{"compound": "BaGeO3", "space_group": "P212121", "method": "r2SCAN+D3(BJ)-ATM", "remark": "doubtful: it includes the strain energy of another functional's geometry", "enthalpy of formation [eV per atom]": -2.52}
{"compound": "Na2HfCl4Br2", "space_group": "I4/m", "method": "DFT-PBEsol", "enthalpy of formation [eV per atom]": -1.78}
{"compound": "Ga2HfRu4Sc5", "space_group": "I4/mmm, #139", "method": "PET-OMat-S (machine-learned potential)", "enthalpy of formation [eV per atom]": -0.67}
{"compound": "As2CrTi", "space_group": "P-3m1, #164", "method": "DFT-PBEsol", "enthalpy of formation [eV per atom]": -0.57}
{"compound": "Be3PbS3Se", "space_group": "P3m1, #156", "method": "hybrid DFT (HSE06)", "enthalpy of formation [eV per atom]": -0.79}
{"compound": "AlFrO2", "space_group": "Fd-3m, #227", "method": "hybrid DFT (HSE06)", "enthalpy of formation [eV per atom]": -2.51}
{"compound": "As2Bi2GaIn3", "space_group": "Pmm2, #25", "method": "AM05", "remark": "doubtful: it includes the strain energy of another functional's geometry", "enthalpy of formation [eV per atom]": -0.04}
{"compound": "BaFeRuSe6", "space_group": "P312, #149", "method": "DFT (r2SCAN)", "remark": "doubtful: it relaxed to a cell whose proportions differ from the given one's by over 8%", "enthalpy of formation [eV per atom]": -0.58}
{"compound": "Cd2Hg2Se3Te", "space_group": "Pm, #6", "method": "PBEsol+D3(BJ)", "enthalpy of formation [eV per atom]": -0.27}
{"compound": "BaCdGa3", "space_group": "I-4m2, #119", "method": "hybrid DFT (HSE06)", "enthalpy of formation [eV per atom]": -0.43}
{"compound": "HgMgS2", "space_group": "I-42d, #122", "method": "MS2", "remark": "doubtful: it includes the strain energy of another functional's geometry", "enthalpy of formation [eV per atom]": -0.84}
{"compound": "HgS4Zn3", "space_group": "P-43m, #215", "method": "DFT-PBEsol", "enthalpy of formation [eV per atom]": -0.66}
{"compound": "CNTi2V2", "space_group": "Pm, #6", "method": "DFT (r2SCAN)", "enthalpy of formation [eV per atom]": -0.97}
{"compound": "InAlZn2", "space_group": "P4/mmm", "method": "DFT-PBEsol", "enthalpy of formation [eV per atom]": 0.10}
{"compound": "Hg2Mn2STe3", "space_group": "R3m, #160", "method": "DFT (LDA)", "remark": "doubtful: it includes the strain energy of another functional's geometry", "enthalpy of formation [eV per atom]": 0.07}
{"compound": "AlCs2H6Li", "space_group": "P-3m1, #164", "method": "DFT-PBEsol", "enthalpy of formation [eV per atom]": -0.33}